Calculations on the product complex of the gas-phase protolysis Ru(C2H5)Cp(CO)2 + N2H4 → Ru(NH2NH)(C2H5)(CO)2 + CpH (spin-zero state) with ωB97X-D3(BJ) yield an entropy relative to the separated reactants at 298 K and 1 bar of -169.0 J/(mol K) and a q_Hirshfeld (first reactant fragment) of 0.01 e.

Calculations on the reactant complex of the gas-phase reaction MoOF4 + Si(NH2)4 → MoO(NH2)F3 + SiF(NH2)3 (singlet; second reactant: a molecular model of an amino group; surface modeled: silicon nitride) with ωB97X-D3(BJ) yield an entropy relative to the separated reactants at 298 K and 1 bar of -153.2 J/(mol K) and a q_Hirshfeld (first reactant fragment) of -0.15 e.

With ωB97X-D3(BJ), we obtain for the prereaction complex for gas-phase formation of Sn(NH2NH)Cl3 and HCl from SnCl4 and N2H4 by protonolysis (spin-zero state) an entropy relative to the separated reactants at 298 K and 1 bar of -152.2 J/(mol K) and a q_Hirshfeld (first reactant fragment) of -0.26 e.

Calculations on the product complex of the gas-phase silylation Hf(N(CH3)2)4 + SiH4 → Hf(N(CH3)2)3(SiH3) + HN(CH3)2 (spin-zero state) with ωB97X-D3(BJ) yield an entropy relative to the separated reactants at 298 K and 1 bar of -148.4 J/(mol K) and a q_Hirshfeld (first reactant fragment) of 0.16 e.